Calculated properties

- MoO2I2(g) + 3 HCOOH(g) → Mo(s) + 3 CO2(g) + 2 H2O(g) + 2 HI(g): r2SCAN+rVV10//rev-vdW-DF2 (remark: this method missed its lab check, putting depositions too far uphill) ΔE_elec of reaction 0.62 eV, free energy of reaction, ΔGr, at 200 °C and a partial pressure of 1 bar for each gas -1.36 eV, free energy of reaction, ΔGr, at 300 °C and a partial pressure of 1 bar for each gas -1.72 eV, free energy of reaction, ΔGr, at 400 °C and a partial pressure of 1 bar for each gas -2.08 eV
- reaction Ir(EtCp)(CO)2(g) + 1/4 O2(g) → Ir(s) + cyclo[C(CHCH3)CHCHCHCH](g) + 2 CO(g) + 1/2 H2O(g): RPBE//rev-vdW-DF2 (remark: this method missed its lab check, putting depositions too far uphill) ΔE_elec of reaction 1.11 eV, free energy of reaction, ΔGr, at 200 °C and a partial pressure of 1 bar for each gas -0.70 eV, free energy of reaction, ΔGr, at 300 °C and a partial pressure of 1 bar for each gas -1.04 eV, free energy of reaction, ΔGr, at 400 °C and a partial pressure of 1 bar for each gas -1.38 eV
- reaction Ru(CH3)Cp(CO)2(g) + CH3OH(g) → Ru(s) + CpH(g) + HCHO(g) + 2 CO(g) + CH4(g): rev-vdW-DF2 (remark: this method missed its lab check, putting depositions too far uphill) ΔE_elec of reaction 2.12 eV, free energy of reaction, ΔGr, at 200 °C and a partial pressure of 1 bar for each gas -0.17 eV, free energy of reaction, ΔGr, at 300 °C and a partial pressure of 1 bar for each gas -0.58 eV, free energy of reaction, ΔGr, at 400 °C and a partial pressure of 1 bar for each gas -0.99 eV
- reaction Rh(C2H4)2Cp(g) + 5/2 CH3OH(g) → Rh(s) + 2 C2H4(g) + 5/2 HCHO(g) + 5/2 C2H2(g) + 5/2 H2(g): RPBE//rev-vdW-DF2 (remark: this method missed its lab check, putting depositions too far uphill) ΔE_elec of reaction 7.54 eV, free energy of reaction, ΔGr, at 200 °C and a partial pressure of 1 bar for each gas 2.35 eV, free energy of reaction, ΔGr, at 300 °C and a partial pressure of 1 bar for each gas 1.47 eV, free energy of reaction, ΔGr, at 400 °C and a partial pressure of 1 bar for each gas 0.59 eV
- the reaction Sc(MeCp)3(g) + 3 AlH3(N(CH3)3)(g) → Al3Sc(s) + 3 cyclo[C(CH2)CHCHCHCH](g) + 3 N(CH3)3(g) + 6 H2(g): rev-vdW-DF2 (remark: this method missed its lab check, putting depositions too far uphill) ΔE_elec of reaction 5.46 eV, free energy of reaction, ΔGr, at 200 °C and a partial pressure of 1 bar for each gas -0.13 eV, free energy of reaction, ΔGr, at 300 °C and a partial pressure of 1 bar for each gas -1.15 eV, free energy of reaction, ΔGr, at 400 °C and a partial pressure of 1 bar for each gas -2.18 eV
- the reaction Ni(PF3)4(g) + 2 SiH4(g) → NiSi2(s) + 4 PF3(g) + 4 H2(g): optB88-vdW//rev-vdW-DF2 (remark: this method missed its lab check, putting depositions too far uphill) ΔE_elec of reaction 0.78 eV, free energy of reaction, ΔGr, at 200 °C and a partial pressure of 1 bar for each gas -2.77 eV, free energy of reaction, ΔGr, at 300 °C and a partial pressure of 1 bar for each gas -3.43 eV, free energy of reaction, ΔGr, at 400 °C and a partial pressure of 1 bar for each gas -4.09 eV
- reaction Ti(N(CH3)2)4(g) + 2 Al(CH3)2Cl(g) → TiAl(s) + Al(CH3)Cl2(g) + 1/2 HN(CH3)2(g) + 7/2 CH3NCH2(g) + 3 CH4(g): optB88-vdW//rev-vdW-DF2 (remark: this method missed its lab check, putting depositions too far uphill) ΔE_elec of reaction 3.68 eV, free energy of reaction, ΔGr, at 200 °C and a partial pressure of 1 bar for each gas 0.36 eV, free energy of reaction, ΔGr, at 300 °C and a partial pressure of 1 bar for each gas -0.27 eV, free energy of reaction, ΔGr, at 400 °C and a partial pressure of 1 bar for each gas -0.89 eV
- the reaction NbF5(g) + 13/4 SiH2Cl2(g) → NbSi2(s) + 5/4 SiF4(g) + 13/2 HCl(g): rev-vdW-DF2 (remark: this method missed its lab check, putting depositions too far uphill) ΔE_elec of reaction 1.40 eV, free energy of reaction, ΔGr, at 200 °C and a partial pressure of 1 bar for each gas -0.45 eV, free energy of reaction, ΔGr, at 300 °C and a partial pressure of 1 bar for each gas -0.82 eV, free energy of reaction, ΔGr, at 400 °C and a partial pressure of 1 bar for each gas -1.18 eV
- reaction Co(EtCp)2(g) + 2 SiH2Cl2(g) → CoSi2(s) + 2 cyclo[C(CHCH3)CHCHCHCH](g) + H2(g) + 4 HCl(g): RPBE//rev-vdW-DF2 (remark: this method missed its lab check, putting depositions too far uphill) ΔE_elec of reaction 3.10 eV, free energy of reaction, ΔGr, at 200 °C and a partial pressure of 1 bar for each gas 0.19 eV, free energy of reaction, ΔGr, at 300 °C and a partial pressure of 1 bar for each gas -0.34 eV, free energy of reaction, ΔGr, at 400 °C and a partial pressure of 1 bar for each gas -0.88 eV
- reaction TiI4(g) + 10/3 SiH3CH3(g) → TiSi2(s) + 4/3 SiI3CH3(g) + 4 H2(g) + 2 CH4(g): r2SCAN+rVV10//rev-vdW-DF2 (remark: this method missed its lab check, putting depositions too far uphill) ΔE_elec of reaction -0.84 eV, free energy of reaction, ΔGr, at 200 °C and a partial pressure of 1 bar for each gas -2.13 eV, free energy of reaction, ΔGr, at 300 °C and a partial pressure of 1 bar for each gas -2.39 eV, free energy of reaction, ΔGr, at 400 °C and a partial pressure of 1 bar for each gas -2.65 eV
- the reaction MoCl5(g) + 13/4 SiH3N(CH3)2(g) → MoSi2(s) + 5/4 SiCl4(g) + 13/4 CH3NCH2(g) + 13/2 H2(g): optB88-vdW//rev-vdW-DF2 (remark: this method missed its lab check, putting depositions too far uphill) ΔE_elec of reaction 0.36 eV, free energy of reaction, ΔGr, at 200 °C and a partial pressure of 1 bar for each gas -4.05 eV, free energy of reaction, ΔGr, at 300 °C and a partial pressure of 1 bar for each gas -4.81 eV, free energy of reaction, ΔGr, at 400 °C and a partial pressure of 1 bar for each gas -5.58 eV
- WF6(g) + 3 H2(g) → W(s) + 6 HF(g): rev-vdW-DF2 (remark: this method missed its lab check, putting depositions too far uphill) ΔE_elec of reaction 2.76 eV, free energy of reaction, ΔGr, at 200 °C and a partial pressure of 1 bar for each gas 1.55 eV, free energy of reaction, ΔGr, at 300 °C and a partial pressure of 1 bar for each gas 1.22 eV, free energy of reaction, ΔGr, at 400 °C and a partial pressure of 1 bar for each gas 0.90 eV